| Formula | Symmetry | Theory | Result |
|---|---|---|---|
| Mo6 O1 Sn2 | P-3m1, no. 164 | PBEsol | ΔHf -0.05 eV atom⁻¹ |
| As3 Ga1 In6 P4 | R3m, no. 160 | SevenNet-l3i5 (machine-learned potential) | ΔHf -0.24 eV atom⁻¹ |
| Ag2 K1 Rb3 Sb2 | Pm, no. 6 | r2SCAN | mean electronic dielectric constant ε∞ 6.149; isotropically averaged refractive index n(λ → ∞) 2.480 |
| S3 Sb2 Se1 | Cm, no. 8 | r2SCAN+D3(BJ) | ΔHf -0.30 eV atom⁻¹ |